crystal; symmetry; system; theory; remark; result
NaLiMg2Al(PO4)3(101) slab; Iba2; -; r2SCAN; perhaps lowered by a distortion; E_surf 1.25 J/m2
K12TaO6; R-3; -; r²SCAN, from the optical spectrum; -; Drude plasma frequency 1.80 eV
La2InH; P4/nmm; spin-orbit: if heavy; isotropic Eliashberg theory in r²SCAN; relaxed again to a volume 9% larger than its try's; superconducting critical temperature T_c (isotropic Migdal–Eliashberg, r2SCAN, with any spin–orbit coupling correction) 0.0 K
Tl2SrTe2; P-3m1; -; HSE06; -; "N_v*K* for holes (HSE06) 0.9; smallest eigenvalue of the HSE06 hole effective mass tensor 0.30 m₀; HSE06 hole effective mass along the heaviest direction 0.51 m₀; min[E_VB1(k) − E_VB2(k)] for the top two valence bands near the VBM (HSE06) 0.55 eV; assured HSE06 complexity factor for holes 0.9; assured HSE06 hole DOS effective mass 0.33 m₀"
GaSbO4; Cmmm; temperature: 300; Boltzmann equation in PET-MAD, on a structure that the potential relaxed and DFT didn't; -; "off-diagonal share of the lattice thermal conductivity at 300 K in an MLIP-based BTE calculation 0.76 %; proportion of heat-carrying phonon scattering due to 4-phonon interactions at 300 K (Peierls-Boltzmann equation, machine-learning force field) 4.8 %; phonon mean free path at 50% cumulative lattice thermal conductivity at 300 K (BTE, machine-learning potential) 57.2 nm; lattice contribution to the a-axis thermal conductivity at 300 K (MLFF + BTE) 33.65 W/(m·K); bb component of the lattice thermal conductivity tensor at 300 K (BTE with MLIP force constants) 17.68 W/(m·K); c-axis lattice thermal conductivity at 300 K from the Boltzmann transport equation with a machine-learned potential 40.17 W/(m·K)"
AgCr(SeO3)2; R-3; -; HSE06; -; "highest zone-centre vibrational wavenumber from HSE06, excluding the LO shift 876 cm-1; HSE06 I_IR of the most intense line 4489 km/mol per formula unit; ΣI_IR/V (all modes, HSE06) 56.92 km/mol per Å³; fraction of the total IR intensity in the strongest line (HSE06) 60 %; wavenumber of the most intense infrared band calculated with HSE06 729 cm-1"
LuCdF5; C2/c; -; PBE0; -; formation energy -3.38 eV atom⁻¹
Ag2ZnI4; I-4; -; HSE06; -; theoretical direct gap E_g^dir 3.16 eV
YInAl(11-20) slab; P63/mmc; -; r2SCAN; -; E_surf 1.02 J/m2
Mn3Al; Pm-3m; -; r2SCAN; -; "density 5.68 g cm⁻³; formation energy ΔE_cp relative to the most competing phases 41 meV per atom; cohesion energy 3.46 eV atom⁻¹; total DOS at the Fermi energy 0.70 per eV per atom"
CuAl3; P4/mmm; -; PBEsol; -; compression modulus 100 GPa
Rb3Au3Zn4(0001) slab; P-3m1; -; LDA; -; workfunction 1.69 eV